Q: What does r²SCAN give for N on As's site at the As core of the perfect 60° dislocation in GaAs (space group F-43m) (Burgers vector 1/2⟨110⟩, line along ⟨110⟩, glide plane (111), core structure: glide set, with a 5/7 ring and a single period, one defect per 16.0 Å of line) (remark: this method missed its lab check in Si)?
A: The binding energy to the dislocation (positive if they attract, Fermi level 0.16 eV above the valence band) is 1.12 eV and the binding energy to the dislocation (positive if they attract, Fermi level 0.72 eV above the valence band) is 1.12 eV.